Computed values

[PW91] RuRhGa2 (P4/mmm): density of states within about 0.2 eV of the Fermi energy = 0.340 states/eV per atom, average Fermi velocity = 6.227 10⁵ m/s
[DFT (PBEsol)] WMoRu6 (P-6m2): density of states within about 0.2 eV of the Fermi energy = 0.997 states/eV per atom
[r2SCAN meta-GGA] WTiSi2 (Pmc21), +3% biaxial strain in the (001) plane: density of states within about 0.2 eV of the Fermi energy = 0.636 states/eV per atom
[r2SCAN meta-GGA] TiNi₂Al (Fm3̄m, no. 225): density of states within about 0.2 eV of the Fermi energy = 0.812 states/eV per atom, average Fermi velocity = 3.256 10⁵ m/s
[DFT (PBEsol)] Nb4TaN5 (I4/mmm): density of states within about 0.2 eV of the Fermi energy = 0.493 states/eV per atom
[DFT-LDA] WRuP2Cl2 (P-6m2): density of states within about 0.2 eV of the Fermi energy = 0.472 states/eV per atom
[r2SCAN meta-GGA] KSrWNbO₆ (F4̄3m, no. 216): density of states within about 0.2 eV of the Fermi energy = 0.235 states/eV per atom
[DFT (PBE)] IrPd₂NiGe₂ (P4̄m2, no. 115), +2.4% strain along [100], no Poisson relaxation: density of states within about 0.2 eV of the Fermi energy = 0.424 states/eV per atom, E_strain = 5.284 meV per atom, uniaxial stress (tension positive) = 4.628 GPa
[DFT-LDA] Pd₆Ge₂Si (P6̄2m, no. 189), (0001) plane strained biaxially by +2.4%: density of states within about 0.2 eV of the Fermi energy = 0.262 states/eV per atom
[DFT (PBEsol)] TiHfCN (R3m, no. 160), [11̄00] axis strained uniaxially by +3.6%: density of states within about 0.2 eV of the Fermi energy = 0.311 states/eV per atom, average Fermi velocity = 6.315 10⁵ m/s
[r2SCAN meta-GGA] Co₂Ni₂SiGe₃ (Pm, no. 6): density of states within about 0.2 eV of the Fermi energy = 0.278 states/eV per atom
[PBE+D4] AgZn₃ (P6̄m2, no. 187) (remark: doubtful): density of states within about 0.2 eV of the Fermi energy = 0.202 states/eV per atom, average Fermi velocity = 12.35 10⁵ m/s
[DFT (PBE)] Ta₂Nb₄C₃ (P3̄m1, no. 164), [11̄00] axis strained uniaxially by -0.75% (remark: doubtful): density of states within about 0.2 eV of the Fermi energy = 0.329 states/eV per atom
[PBE+D3] Au₃Ag₃Ga₂ (P6̄m2, no. 187): density of states within about 0.2 eV of the Fermi energy = 0.349 states/eV per atom
[LDA (VWN)] TaNbS₃Se (P3m1, no. 156): density of states within about 0.2 eV of the Fermi energy = 0.839 states/eV per atom
[DFT-LDA] CoAgCu₂ (C2/m, no. 12), (001) plane strained biaxially by +2%: density of states within about 0.2 eV of the Fermi energy = 1.027 states/eV per atom, average Fermi velocity = 2.611 10⁵ m/s, spin polarisation in the vicinity of the Fermi level = -66.76 %, largest local spin magnetic moment μ_spin = 1.534 μ_B